## bare Ir(111), surface Ir atom (bonded to 9 Ir, and to S of the adsorbate; 0.1 Å above the adsorbate-free surface's top heavy atom; one of 3 alike) beside reacted SF4 (split into F3S (on Ir) and F (on Ir)), coverage 0.98 per nm²
RPBE ΔSCF on r2SCAN+rVV10 geometries results
remark: its lab check passed, but had no case like this; other products may be lower
Fermi-referenced Ir 4f7/2 XPS binding energy calibrated to a single measured peak: 60.43 eV
Ir 4f7/2 binding energy shift relative to the substrate peak: -0.38 eV